Computed values

rev-vdW-DF2 run on the reaction Rh(cyclo[CCHCHCHCH])(cod)* → Rh(cod)* + cyclo[CCHCHCHCH]* on Rh(111), cod: 1,5-cyclooctadiene finished: r(Rh···C) of the scissile bond in the transition structure = 3.29 angstrom, ν_imag of the transition state (magnitude, slab frozen) = 41 cm-1, Bader charge on the adsorbate in the transition state (net) = -0.06 e, zero-point energy correction to the forward activation energy = -0.04 eV
r2SCAN + spin-orbit coupling + Boltzmann transport with a constant mean free path run on rhombohedral Mg3Hg in R32, r2SCAN structure (remark: not checked against measurements) finished: orbital contribution to the transverse MR ratio (3-axis avg., B·λ = 100 T·nm) = 8.6 %, orbital contribution to the transverse MR ratio (3-axis avg., B·λ = 1000 T·nm) = 150 %, longitudinal Lorentz-force magnetoresistance Δρ/ρ_0 (three-axis mean, B × mean free path = 100 T nm) = 4.5 %, longitudinal Lorentz-force magnetoresistance Δρ/ρ_0 (three-axis mean, B × mean free path = 1000 T nm) = 56 %
LAK on r2SCAN geometries run on low-density a-InGaZnO4 model with ρ = 5.53 g·cm⁻³, In atom (bonded to 5 O; 3.04 Å from the defect) at an O vacancy (charge 0; the missing O was bonded to 3 In and 1 Ga; nearest metals In at 2.2 Å, Ga at 2.2 Å, In at 2.4 Å, In at 2.8 Å and In at 3.0 Å) (remark: such values missed their lab check, which had only other elements; a learned potential made the glass; the sign means little, as η is near 1) finished: ¹¹⁵In NMR quadrupolar coupling parameter C_Q = 74 MHz
a collision-limit estimate on CCSD(T)//PBE0-D3(BJ) run on gas-phase reaction CoCl2(PMe3) → CoCl2 + PMe3 (remark: not checked against measurements; a ground state's spin is unsure) finished: upper-limit estimate of log10(k_∞ / s⁻¹) at T = 200 °C = 3.1, upper-limit estimate of log10(k_∞ / s⁻¹) at T = 300 °C = 5.5, upper-limit estimate of log10(k_∞ / s⁻¹) at T = 400 °C = 7.2
r2SCAN-D4//PBE0-D3(BJ) run on the gas-phase reaction MoOCl3 → MoOCl2 + Cl finished: DH_298 (bond dissociation enthalpy) = 348.4 kJ mol⁻¹
RPBE//rev-vdW-DF2 run on dissociation of adsorbed SiFI3 into adsorbed SiFI2 and an adsorbed I atom on Si-terminated MnP-type RhSi(011) (axes b < a < c) (remark: no saddle, as the path falls straight to the products) finished: highest energy on the proposed pathway, relative to the vapor-phase reactant = 0.34 eV
a collision-limit estimate on ωB97M(2)//PBE0-D3(BJ) run on gas-phase reaction Sr(dmamp)2 → Sr(dmamp) + dmamp, dmamp: 1-dimethylamino-2-methyl-2-propoxo (remark: not checked against measurements) finished: upper-limit estimate of log10(k_∞ / s⁻¹) at T = 200 °C = -26.1, upper-limit estimate of log10(k_∞ / s⁻¹) at T = 300 °C = -17.8, upper-limit estimate of log10(k_∞ / s⁻¹) at T = 400 °C = -12.0
r²SCAN run on amorphous InZnO_x (In/Zn = 1/3), O atom (bonded to 4 Zn; 3.03 Å from the defect) at interstitial H (charge -1; as a hydroxyl; nearest metals Zn at 2.2 Å, Zn at 2.4 Å, Zn at 2.4 Å, In at 2.6 Å and Zn at 2.7 Å) (remark: not checked against measurements; a learned potential made the glass; it may ionize in a larger cell; metals trap two of the electrons, and in HSE06 such forms are almost never as stable as charge +1; includes a lasting rearrangement of the glass; without the cell's charged background, about 0.2 eV higher per unit of positive charge; with the core hole its sign may differ) finished: initial-state O 1s core-level shift (CLS) from the mean O binding energy in the defect-free film = 0.21 eV, initial-state O 1s core-level binding energy shift relative to the same atom in the defect-free structure = 0.41 eV
HSE run on C vacancy with 3 N in place of 3 Si beside it near the interface of SiO2 on the polar faces of 4H-SiC, 3.8 Å into the 4H-SiC from interface 1, the Si face, (0001), of 4H-SiC against SiO2 (remark: one site in one model; shallow levels aren't counted; the defect moves or rebonds away from this site; includes a wider rearrangement of the stack; probably a metastable form; a broken-symmetry spin state) finished: thermodynamically stable charge state with E_F at the 4H-SiC valence band maximum = 4 e, lowest-formation-energy charge state at the 4H-SiC conduction band minimum = -3 e
r2SCAN+rVV10 on rev-vdW-DF2 geometries run on adsorbate-free Cu(100) surface, ordered monolayer of the thiol C11H24S (R-SH → RS* + ½ H2, R = undecyl), 3.94 molecules per nm², 1 per cell (remark: not checked against measurements) finished: substrate workfunction (WF) before SAM deposition = 4.66 eV
scalar-relativistic LDA run on S + Lu system (two neutral atoms in free space), lowest electronic state found, relative to the separate atoms (remark: not checked against measurements) finished: energy relative to the separated atoms at R = 1.2 Å = 46.80 eV, energy relative to the separated atoms at R = 1.3 Å = 29.23 eV, energy relative to the separated atoms at R = 1.4 Å = 17.65 eV, energy relative to the separated atoms at R = 1.5 Å = 9.555 eV, energy relative to the separated atoms at R = 1.6 Å = 3.820 eV, energy relative to the separated atoms at R = 1.8 Å = -2.811 eV
r²SCAN run on amorphous form of Ga2O3, Ga atom (neighbours O at 1.81, 1.87 and 1.89 Å; H at 1.61 Å; nearest metal Ga at 3.16 Å; 1.61 Å from the defect) at an O vacancy holding one H (charge 0; as H on metal; the missing O was bonded to 3 Ga; nearest metals Ga at 1.8 Å, Ga at 1.9 Å, Ga at 2.1 Å, Ga at 3.1 Å and Ga at 3.3 Å) (remark: not checked against measurements; a learned potential made the glass; this method's Ga and In couplings were 30 to 70% too small in two measured radicals; the isotropic part lacks core polarization; this form is never the stable one in HSE06) finished: ⁶⁹Ga Fermi-contact hyperfine constant = 813 MHz, ⁶⁹Ga principal HFCC (smallest in magnitude) = 780 MHz, gallium-69 principal hyperfine parameter A of intermediate magnitude = 780 MHz, largest-magnitude principal value of the ⁶⁹Ga hyperfine tensor = 880 MHz